At the transition-state theory on r2SCAN+rVV10 level, the reaction Si-O + H2 → Si-H + H-O of one molecule with one Si-O bond in standard-density a-SiO2 network prepared by the bond-switch technique (local geometry of one site selected for a low transition state: Si–O 1.64 Å, Si–O–Si 129°, 4 O nearest neighbours at the attacked Si, 2 Si at the leaving O) (remark: not checked against measurements; the glass is a bond-switching model; no tunnelling or back reaction) shows a log₁₀(k_0/s⁻¹) at 900 °C, with the zero-point term absorbed into the prefactor k_0 of 10.9. At the r2SCAN+rVV10 on r2SCAN geometries level, an extra Sn atom in amorphous Si4O5N2 (charge +1, Fermi level at mid-gap, mean over cells' lowest sites) (remark: not checked against measurements; a learned potential made the glass; charge or spin leaves the guest in some cells) shows a solution energy with bulk tin as the reference state of 1.30 eV and an E_sol (ref. free Sn atom) of -2.09 eV. At the HSE06 level, Zn on Ga's site next to a vacancy of As in zinc-blende GaAs (F-43m) (charge +1, spin 1/2, about Cs symmetry, nucleus: Ga with 4 As at 2.45 to 2.47 Å, 4.04 Å from the atom with the most spin) (remark: this charge is never the stable one; the isotropic part lacks core polarization) shows a Fermi contact term for ⁶⁹Ga of 62.8 MHz and an axial hyperfine coupling constant b of ⁶⁹Ga (with A∥ = a + 2b) of 4.62 MHz. According to LAK on r2SCAN geometries, an O atom (bonded to 1 In, 1 Ga and 1 Zn at 1.81 to 2.12 Å) in In-Ga-Zn oxide (amorphous, 2:1:3 metal atomic ratio) (defect-free, melt-quenched sample 4) (remark: such values missed their lab check; a learned potential made the glass) has a C_Q(¹⁷O) of 4.12 MHz. According to r2SCAN+rVV10, an isolated slab with 6 metal-atom layers built from bulk ferroelectric Pca21 ZrO2 in the (111) orientation (polar axis c, 1 × (OH⁻ on +P face, H⁺ on −P face) per 46 Å² cell, 2 La on Zr sites and 1 O vacancy per cell, dopants in the outermost cation plane on the negative side) (remark: this method missed its lab check; includes a lasting rearrangement of the host; the doped film is only metastable with the dopants in the middle) has a La segregation energy with respect to the middle of the slab (negative values favour segregation) of -1.118 eV per La. According to HSE06, a gold-for-aluminum substitution in corundum (Al2O3) (charge +1, spin 1/2, about C1 symmetry, nucleus: O with 3 Al at 1.91 to 2.08 Å and 1 Au at 2.01 Å, 2.01 Å from the atom with the most spin) has a ¹⁷O hyperfine coupling (A_xx + A_yy + A_zz)/3 of -15.7 MHz, a uniaxial hyperfine constant b of the oxygen-17 nucleus (A∥ = a + 2b) of -6.96 MHz, a ¹⁷O quadrupole coupling constant of -6.92 MHz, a η_Q of 0.51, a spin density integrated over the atom's Voronoi cell of 0.035 electrons and a s-orbital spin population in the atom's PAW sphere of 0.002 electrons. At the transition-state theory on HSE06-D3(BJ)//r2SCAN+rVV10 level, the etch step (*Si)2(*SiH)Si• + IF5(g) → (*Si)2(*SiH)SiF + IF4(g) (the dangling bond taking F from IF5) on H-terminated Si(100)-(2×1) (one H per dimer atom) (periodic slab with a lateral area of 1.18 nm²) (remark: this method missed its lab check on barriers; semilocal DFT tends to lower or remove radicals' barriers) shows a log10 of the reaction rate per free site in s⁻¹ from the gas phase at 1 Torr and 25 °C of 4.0, a log10 of the reaction rate per free site in s⁻¹ from the gas phase at 1 Torr and 250 °C of 3.3, a log10 of the reaction rate per free site in s⁻¹ from the gas phase at 1 Torr and 600 °C of 3.1, a base-10 logarithm of the first-order rate constant in s⁻¹ for reaction of the adsorbed reactant at 25 °C of 9.7, a base-10 logarithm of the first-order rate constant in s⁻¹ for reaction of the adsorbed reactant at 250 °C of 11.2 and a base-10 logarithm of the first-order rate constant in s⁻¹ for reaction of the adsorbed reactant at 600 °C of 12.1. At the HSE06 + transition-state theory with r2SCAN prefactors level, an H-occupied O vacancy in amorphous In-La oxide with In:La = 5:1 (site-averaged) (remark: a learned potential made the glass; not checked against measurements; in r2SCAN it would probably ionise first at some sites) shows a log10 of the hop rate (s⁻¹) for the lowest-barrier jump of metal-bound H to form a hydroxyl, charge state +1, 100 °C of -2.9, a log10 of the hop rate (s⁻¹) for the lowest-barrier jump of metal-bound H to form a hydroxyl, charge state +1, 250 °C of 1.6 and a log10 of the hop rate (s⁻¹) for the lowest-barrier jump of metal-bound H to form a hydroxyl, charge state +1, 400 °C of 4.2. At the r2SCAN level, a defect pair of a tin-for-gallium substitution and interstitial fluorine in GaN (charge 0, Cs symmetry, local vibrational mode: the 3rd highest of 6, mostly of atoms other than the defect's F) (remark: may lie within the host's longitudinal optical band) shows a modal KE fraction (N neighbour, 2.35 Å from defect F) of 0.76 and a fractional contribution of the defect's fluorine atom to the kinetic energy of the mode of 0.09. At the r2SCAN+rVV10 level, a shorted capacitor of tetragonal (P4mm) KNbO3 (001) between Rh-ended RhAl(001) electrodes (16 cation planes thick, ending in NbO2 below and KO above, CsCl-type RhAl strained to fit the film, abrupt single-domain model, polarized toward the top interface, planes counted from the interface that the polarization points away from) (remark: not checked against measurements; the electrode is strained by up to 5.6%) shows a layer-projected DOS at the Fermi energy, cation layer 7 of 0.0044 per eV per cation, a layer-projected DOS at the Fermi energy, cation layer 8 of 0.00011 per eV per cation, a layer-projected DOS at the Fermi energy, cation layer 9 of 0.0088 per eV per cation, a layer-projected DOS at the Fermi energy, cation layer 10 of 0.00020 per eV per cation, a layer-projected DOS at the Fermi energy, cation layer 11 of 0.015 per eV per cation and a layer-projected DOS at the Fermi energy, cation layer 12 of 0.00036 per eV per cation. At the r2SCAN ΔSCF on r2SCAN+rVV10 geometries level, an Al atom (in CH6AlN2; bonded to N and C, and to 2 N of the surface) of the adsorbed product of the step N-AlMe2* + N2H4 → N-AlMe(NHNH2)* + CH4 (earlier: AlMe3 monomer binds at N-H and loses Me as CH4) on AlN(10-10) with one NH2 on each surface Al atom and one H on each surface N atom (adsorption density 1.08 nm⁻²) (remark: its lab check passed, but had no case like this; its calibration, in a metal, may not carry over; the product may have lower forms) shows an Al 2p3/2 binding energy (referenced to the vacuum level of the adsorbate-free surface, calibrated to one measured line) of 77.30 eV. According to LC-ωPBE-D3(BJ)/SMD//B3LYP-D4, Zr silicate Si-O scission by F⁻(aq) (cluster model SiF3-OZr(OH)3) (with 3 extra explicit water molecules and 1 M etchant, via an associative route) (remark: this method missed its lab check; the change with temperature is unreliable; the metal has fewer neighbors than in many solids, so may react far more easily than its film; the metal may hold too few waters; forms with a further bridge, which can be much lower, were left out) has a log10 of the pseudo-first-order Eyring rate constant per bond in s⁻¹ at 80 °C and 1 mol/L etchant of 6.3. According to r2SCAN+rVV10//rev-vdW-DF2, SiH2CH3 adsorbed on Co/Si-terminated CoSi(100) precovered with 6.8 CH3 per nm² (1.17 nm² cell) (remark: the same calculation in rev-vdW-DF2 missed its lab check on clean surfaces; the layer rearranges into a higher form than its reference, and a lower one may exist; the slab's lower magnetic state isn't used) has a formation energy relative to CH4(g), SiH4(g) and H2(g) of -0.31 eV and a change in adsorbate binding energy from the clean surface (positive = weakened, negative = strengthened) of 0.93 eV. According to r2SCAN+rVV10 with HSE06 band edges, interstitial N in Ge4Se3S (P-1) (an ordered alloy) (remark: a lower state may be missing; a charge may not be stable) has an E(-/3-) - E_VBM of 1.20 eV and an E_CBM - E(-/3-) of 0.26 eV. At the r2SCAN+rVV10 level, a C atom (in C8H21HfO4; bonded to 2 H, O and C; C-O 1.41 Å, C-C 1.52 Å; one of 3 alike) of reacted Hf(OEt)4 (turned into C8H21HfO4 (with H from the slab, on Ru)) on H/Ru(0001) (1 ML, fcc hollow) (adsorption density 0.63 nm⁻²) (remark: other products may be lower) shows a bond distance R(C–H) of 1.10 Å and a perpendicular height above the outermost heavy atom of the adsorbate-free substrate of 4.1 Å. At the r2SCAN on HSE06 geometries level, the bismuth–vacancy pair (E center) in Ge (at the measured lattice, charge 0, spin 1/2, about Cs symmetry, nucleus: Ge with 4 Ge at 2.45 to 2.46 Å, 4.18 Å from the atom with the most spin, mean of 2 alike) (remark: probably depends on the cell's size; sensitive to the k-mesh; rough, as it's sensitive to the k-mesh; the isotropic part lacks core polarization) shows an isotropic ⁷³Ge hyperfine constant of -4.46 MHz and a ⁷³Ge dipolar hyperfine constant T (A∥ = a_iso + 2T) of -1.93 MHz. At the DD-r2SCAN level, As on O's site in monoclinic ZrO2 (P21/c) (on the O site with 4 Zr neighbours at a mean 2.21 Å, net spin 0 μB at charge +3 and 1 μB at charge +2, in a metastable form at charge +2) (remark: it has rearranged away from the named sites; one charge is never the lowest (negative U); from an extrapolated curve; such barriers missed their lab check, and real ones can be far lower) shows a classical barrier to electron trapping by the defect in charge state +3, from configuration-coordinate curves of 0.05 eV and a Marcus electron-capture barrier, q = +3 of 0.02 eV. At the level of a mean-field microkinetic model on r2SCAN+rVV10//rev-vdW-DF2 (worse than guessing on published processes), the (MeCp)Ir(CHD)–purge–NH3–purge sequence for thermal ALD of Ir on Ir(100) (doses: 10 Pa for 2 s then 100 Pa for 10 s, with 5 s purges, chd: 1,3-cyclohexadiene) (remark: this model missed its lab check; depends on steps whose barriers are unknown; the precursor already loosens a ligand as it lands; the model has no sink for the precursor's carbon, so any that stays limits growth) shows a lower limit of the ALD temperature window (scanned from 50 to 400 °C) of 400 °C. According to r2SCAN+rVV10//rev-vdW-DF2, the reaction MoO2(acac)2* → MoO(acac)2* + O* on Mo(321) precovered with 5.4 CO per nm² (1.67 nm² cell, acac: acetylacetonate) (remark: the same calculation in rev-vdW-DF2 missed its lab check on clean surfaces' barriers; the surface itself rearranges; the layer rearranges into a higher form than its reference, and a lower one may exist) has a reaction barrier measured from the adsorbed reactant of 0.58 eV and a transition-state level on the energy profile, with the gas-phase reactant as zero of -4.88 eV. At the rev-vdW-DF2 level, the reaction Ni(iPr-amd)2* → Ni(CH3CH(CH2)NC(CH3)NCH(CH3)CH3)(iPr-amd)* + H* on Al/Ni-terminated NiAl(110) precovered with 8.5 H per nm² (1.64 nm² cell, iPr-amd: N,N'-diisopropylacetamidinate) (remark: the barrier may be too low, as DFT didn't follow the whole path) shows a ν_imag of the transition state (magnitude, slab frozen) of 999 1/cm, a net Bader charge of the adsorbate at the transition state of -1.41 e and a change in forward activation energy on including zero-point energy of -0.18 eV. According to RPBE//rev-vdW-DF2, Ru(EtCp) adsorbed on Al/Ru-terminated RuAl(110) (remark: the same calculation in rev-vdW-DF2 missed its lab check) has a formation energy referenced to solid Ru and gas-phase CH4 and H2 of 7.66 eV. At the G0W0@ωB97X-D3(BJ)//ωB97X-D3(BJ) level, gaseous TeOF3 (name: trifluorooxotellurium) (remark: not checked against measurements) shows a vertical ionization energy from occupied level 1 (counted from the HOMO, degenerate levels as one) of 12.8 eV, a vertical ionization energy from occupied level 2 (counted from the HOMO, degenerate levels as one) of 13.5 eV, a vertical ionization energy from occupied level 3 (counted from the HOMO, degenerate levels as one) of 14.2 eV, a vertical ionization energy from occupied level 4 (counted from the HOMO, degenerate levels as one) of 14.3 eV, a vertical ionization energy from occupied level 5 (counted from the HOMO, degenerate levels as one) of 14.7 eV and a vertical ionization energy from occupied level 6 (counted from the HOMO, degenerate levels as one) of 14.9 eV. According to LAK with a full core hole on r2SCAN geometries, an O atom (neighbours Zn at 1.98 Å (which has 4 O), Zn at 1.99 Å (4 O), In at 2.18 Å (6 O), In at 2.18 Å (6 O)) in In-Ga-Zn oxide (amorphous, 1:1:2 metal atomic ratio) (defect-free, melt-quenched sample 8, broadened by 1 eV, energy scale aligned to the experimental peak of ZnO) (remark: such values missed their lab check; a learned potential made the glass) has an O K-edge absorption onset at a cross section of 0.25 Mb of 531.98 eV, a centre of gravity of the oxygen K-edge X-ray absorption spectrum over 528–548 eV of 538.59 eV, an O K-edge XAS peak position (1st of 2 peaks) of 533.5 eV and a photon energy of O K-edge absorption peak 2 of 2 of 537.6 eV. According to rev-vdW-DF2, O* on Si-terminated tetragonal WSi2(112) pre-covered with 14.5 O nm⁻² (simulation cell of 1.24 nm² in the surface plane) (remark: this method missed its lab check on clean surfaces; the surface itself rearranges; the layer rearranges into a higher form than its reference, and a lower one may exist; the layer has a lower arrangement that the search missed; may include a further rebuilding of the surface) has a reaction energy of formation from gaseous H2O and gaseous H2 of -1.35 eV and a change in adsorbate binding energy from the clean surface (positive = weakened, negative = strengthened) of -0.40 eV.